Computed values

Compound	Space group	Case	Functional	Remark	Result
Au3TlO6	C2/m	-	HSE06+D3	-	mean layer spacing 3.574 Å
PbLa5SiO12	C2	-	DFT-PBEsol	-	transverse wave speed c_T in a polycrystalline solid 2.788 km s⁻¹; Debye temperature from elastic constants 376.4 K
GaRaAs	P3m1	-	HISS	-	m_e* 0.32 m_0
MnCoGa2	P4/mmm	neutral Mn vacancy, 32-atom cell	DFT-PBEsol	-	average outward displacement of the defect's nearest neighbors -0.018 Å; maximum host-atom displacement Δr_max 0.052 Å
SnHf2Se6	C2/m	v_Se[0] (next to 3 Hf), 27-atom simulation cell	r2SCAN+D3(BJ)	-	average outward displacement of the defect's nearest neighbors 0.334 Å; maximum host-atom displacement Δr_max 0.446 Å
KTlCl4	I41/a	(001) surface, 11.3 Å film	HSE12s	-	electron affinity χ 4.67 eV
BiSbAs2	R3m	Mg substituting for Sb, 1 in 7	rVV10	-	energy of substitution -0.48 eV
In2ZnPdPt2Hf3	-	(010)-oriented film, film thickness ca. 13 Å, Miller–Bravais indices {10-10} in the hexagonal parent, Cd substitution at the outermost In positions	DFT-HSE06	-	electron work function 4.19 eV
(11-20)-oriented SnY2C surface	P6_3/mmc	film thickness 9.0 Å	DFT-r2SCAN	-	density of states within about 0.2 eV of the Fermi energy 0.336 states/eV per atom
Al6P2As3Sb	P3m1	P_As[0] (site 3 of 3), 48-atom supercell, referenced to the pure elements	MS2	doubtful: it includes the strain energy of another functional's geometry	formation energy -0.25 eV
Yb3AuIn3Ge2	P-62m	(10-10) surface, 6.3 Å film	DFT-r2SCAN	-	E_surf 0.99 J m-2
(110)-oriented Sn4Au2Pd surface	C2/m	film thickness 3.9 Å	DFT-r2SCAN	-	calculated band gap E_g 0.00 eV
Pd6SrSb4	P-6m2	Eu_Sr, substituted fraction x = 1/6	DFT-r2SCAN	-	density of states within about 0.4 eV of the Fermi energy 0.475 states/eV per atom; spin polarization near the Fermi level 10.86 %; net μ_spin per cell 6.955 μB; highest spin magnetic moment among all atomic sites 6.484 μB
Cu5P2	Ibam	-	DFT-PBEsol	-	density of states within about 0.4 eV of the Fermi energy 0.275 states/eV per atom
In4RbI5	-	(100)-oriented film, ~11 Å thick ({310} of the parent cubic lattice), outermost In replaced by Au	DFT-HSE06	-	IP 5.20 eV
(010)-oriented ZnCo2Hf2 surface	Immm	film thickness 10.3 Å	DFT (LDA)	-	density of states within about 0.2 eV of the Fermi energy 0.831 states/eV per atom
Al4Ga2N5P	P3m1	P_Al[0] (site 4 of 4), 36-atom supercell, referenced to the pure elements	PET-OMat-S (machine-learned potential)	-	formation energy 5.49 eV
Cs2AgBiI5Br	I4mm	-	DFT-PBEsol	-	formation energy -1.07 eV/atom
(110)-oriented SnTiS4 surface	Imma	film thickness 7.5 Å	PET-MAD-S 1.6 (machine-learned potential)	-	E_surf 0.44 J m-2
ordered In0.2Ga0.4Al0.4N	Imm2	O_i[0], 30-atom simulation cell	rev-vdW-DF2	-	calculated largest energy gap near the Fermi level 1.806 eV; calculated occupied-unoccupied gap 1.806 eV
ZnNi2Mn	Fm-3m	-	PBEsol+DMFT	-	highest long-lived on-site d-electron moment in the paramagnetic (PM) phase 3.444 μB; maximum equal-time d-shell moment 3.603 μB
Rh2RuScB	P4/mmm	-	DFT-r2SCAN	-	density of states within about 0.4 eV of the Fermi energy 0.550 states/eV per atom
ZrTaCSn	P-3m1	N substituting for C (next to 6 Zr), 1 in 8	DFT-PBEsol	-	density of states within about 0.4 eV of the Fermi energy 0.402 states/eV per atom
Zn3PtY2	Pmm2	v_Zn[0] (next to 3 Zn), 24-atom simulation cell	DFT-r2SCAN	-	density of states within about 0.4 eV of the Fermi energy 0.630 states/eV per atom